Computed values

## cubic zirconium carbide in Fm-3m, cleavage fracture on (111) planes, fracture surfaces ending in Zr and C layers respectively, originally 1.36 Å apart
r2SCAN meta-GGA results
remark: not checked against measurements; the electronic state may change as the cut opens; r2SCAN probably overstates the clean faces' magnetism
rigid work of separation (both faces together, unrelaxed): 10.95 J/m²
opening at the peak traction: 0.73 Å
rigid work of separation per broken bond: 2.19 eV

## W/Ti2ON/W trilayer of bcc W(110) and approximately 10 Å of Ti2ON quenched from the melt, lowest-energy of 3 small samples, layers listed bottom to top, close-packed rows parallel
r2SCAN meta-GGA results
remark: this method missed its lab check; a learned potential made the glass; the film has reacted with the leads
rigid work of separation (at the weakest rigid cut): 4.02 J/m²
relaxed work of separation (at the weakest rigid cut): 1.80 J/m²
rigid work of separation (between the lower W and the Ti2ON): 5.84 J/m²
rigid work of separation (between the Ti2ON and the upper W): 5.38 J/m²

## fcc Cu(111) / ≈10 Å melt-quenched a-W2B / fcc Cu(111), mean of 3 small samples, listed from the bottom up, close-packed rows parallel, the two leads aligned
r2SCAN meta-GGA results
remark: this method missed its lab check; a learned potential made the glass; the film has reacted with the leads
rigid work of separation (at the weakest rigid cut): 3.08 J/m²
relaxed work of separation (at the weakest rigid cut): 2.98 J/m²

## cubic niobium carbide in Fm-3m, cleavage fracture on (110) planes, cleaved between atomic layers 1.58 Å apart, each surface terminated by both Nb and C
RPBE on rescaled r²SCAN geometries results
remark: not checked against measurements; may be of another magnetic state
rigid work of separation (both faces together, unrelaxed): 6.44 J/m²
peak traction (in rigid separation, estimated at r2SCAN's peak opening): 43.9 GPa